Computed values

scalar-relativistic r²SCAN predicts that an isolated pair of neutral Mn and Fe atoms (lowest electronic state found, the interaction energy over the bare nuclei's repulsion) (remark: not checked against measurements) has a screening function χ at an internuclear separation of 1.8 Å of 7.17e-05, a screening function χ at an internuclear separation of 2 Å of -0.000122 and a screening function χ at an internuclear separation of 2.2 Å of -0.000304.